DFT results

With r2SCAN, we obtain for an O atom (bonded to 2 In and 2 Zn; 3.27 Å from the defect) at an O vacancy holding one H (charge +1; as H on metal; the missing O was bonded to 3 In; nearest metals In at 2.0 Å, In at 2.2 Å, In at 2.3 Å, Ga at 3.2 Å and Zn at 3.6 Å) in underdense amorphous InGaZnO4 of density 4.75 g/cm³ (remark: not checked against measurements; a learned potential made the glass; without the cell's charged background, about 0.2 eV higher per unit of positive charge; with the core hole its sign may differ) an initial-state O 1s binding-energy shift (relative to its element's mean in the defect-free film) of 0.02 eV and an initial-state O 1s binding-energy shift (relative to the same atom without the defect) of 0.14 eV.